Calculated properties

SrSn$_5$ [P6/mmm], at the lattice parameters of SrIn$_5$ by DFT (r2SCAN) (remark: without LO-TO splitting) → highest-frequency Γ mode without LO–TO splitting 147 cm^-1